At the HSE06 level, the (110) surface of InGaAs2 (space group Amm2) (8.7 Å film) shows a near-Fermi-level density of states (DOS, window half-width ≈ 0.2 eV) of 0.228 states/eV per atom. At the r²SCAN level, a thin (110)-oriented layer of Y₈RuCu₂ (about 10 Å thick (on the ordered crystal's own axes), with Gd for the outermost Y) shows a net spin moment of 0.85 μB per atom. According to HISS, the (100) surface of AgCu4Al2 (space group I4/mmm) (7.5 Å film) has a workfunction of 3.99 eV. According to PBEsol, Hf substituting for Nb in Ba3SrNb2O9 (space group P-3m1) (1 in 4) has a substitution energy E_sub of 0.91 eV. According to MS-B86bl, neutral hydrogen at an interstitial site in NbRhCo₄ (space group F4̄3m) (24-atom cell, from the pure elements) (remark: doubtful: it includes the strain energy of another functional's geometry) has an E_form of 0.55 eV. At the rVV10 level, VSn2Pt2Se10 (space group P-3m1) shows a near-Fermi-level density of states (DOS, window half-width ≈ 0.4 eV) of 0.361 states/eV per atom, a spin polarization near the Fermi level of 47.61 % and a maximum local spin moment of 1.521 μ_B. At the SevenNet-l3i5 (machine-learned potential) level, substitutional yttrium on the barium site in BaCuSi (space group P2₁3) (1 in 8) shows a substitution energy E_sub of -0.10 eV. At the HISS level, LiRuO₃ (space group Pnma) shows a near-Fermi-level density of states (DOS, window half-width ≈ 0.4 eV) of 0.223 states/eV per atom. At the HSE06 level, substitutional tin on the gallium site in GaAlSb₂ (space group Pca2₁) (1 in 8) shows a calculated HOMO-LUMO energy gap ΔEHL of 0.000 eV. According to HSE06, Ca₂ZrPbO₆ (space group R3) has an elastic constant C33 of 188.8 GPa, an elastic constant C44 of 69.29 GPa, a VRH Poisson's ratio of 0.296, a polycrystalline longitudinal elastic wave velocity vl of 6.365 km s⁻¹, a polycrystalline transverse sound velocity of 3.427 km s⁻¹ and a Debye characteristic temperature from elastic data of 477.7 K. According to B1WC, Pb substituting for Al in rhombohedral LaAlO3 (space group R-3c) (25% Pb) has a calculated largest gap near EF of 2.013 eV, a calculated HOMO-LUMO energy gap ΔEHL of 0.828 eV, a total magnetic moment per cell of 0.998 μ_B and a maximum local spin moment of 0.294 μ_B. In experiments on undoped LaAlO3 (perovskite, R-3c), the band gap is 5.6 eV. According to SevenNet-l3i5 (machine-learned potential), Cu₂HgGeSe₂Te₂ (space group Fmm2) has a formation enthalpy of -0.18 eV/atom. According to r²SCAN, Nb₂WSi₂ (space group P4/mbm) has an elastic constant C33 of 312.6 GPa, an elastic constant C44 of 158.6 GPa, a VRH Poisson's ratio of 0.252, a polycrystalline longitudinal elastic wave velocity vl of 6.617 km s⁻¹, a polycrystalline transverse sound velocity of 3.811 km s⁻¹ and a Debye characteristic temperature from elastic data of 507.8 K. At the r²SCAN level, ScNiPt₃Au (space group R3m) shows an incompressibility of 198 GPa. According to r²SCAN, VPd2Cu (space group Fmmm) has a cell parameter a of 5.435 Å, a unit cell dimension b of 5.442 Å and a lattice parameter c of 7.452 Å. According to r²SCAN, Hg substituting for Ga (8-fold site) in Zr5Ga4 (space group P63/mcm) (1 in 16) has a cell parameter a of 8.400 Å, a lattice parameter c of 5.754 Å, an average bond length at the dopant site (8 nearest neighbors) of 2.873 Å and a change in average atomic volume of 0.563 %.